Simulation summary

When trigonal ZrTiSnS6 [P3m1, trigonal] is calculated with HSE06+D3(BJ), the CBM effective mass is 0.69 mₑ.

We ran HSE on Ba2RhCu2 [R-3m] and found that its heat of formation is -0.12 eV/atom.

We ran LDA on orthorhombic RuCuAl2 [Cmmm, orthorhombic] and found that its calculated band gap is 0.00 eV.

When ScTi2N2 [Immm] is calculated with rSCAN, the density of states within about 0.2 eV of the Fermi energy is 0.510 states/eV per atom.

We ran r²SCAN on rhombohedral VRuCoSi3 [R3m, rhombohedral] (-1% biaxial strain in the (0001) plane) and found that its average volume per atom is 13.8 A^3/atom.

When orthorhombic ordered Cs0.5Rb0.5LiZnO2 [C222, orthorhombic] is calculated with r²SCAN, the unit-cell parameter a is 4.990 angstrom, the lattice parameter b is 11.75 angstrom, the c lattice constant is 4.990 angstrom, the crystal density is 4.849 g/cm³, the nearest-neighbor distance averaged over all atoms is 2.233 angstrom and the smallest first-neighbour distance of cesium is 3.207 angstrom.

We ran r²SCAN+rVV10 on orthorhombic Ca3In2Ge [Cmmm, orthorhombic] (remark: doubtful) and found that its density of states within about 0.2 eV of the Fermi energy is 0.240 states/eV per atom.

We ran r²SCAN+D4 on rhombohedral BaCdS2O8 [R-3, rhombohedral] (remark: without LO-TO splitting) and found that its ω_max(Γ) is 1165 cm^-1.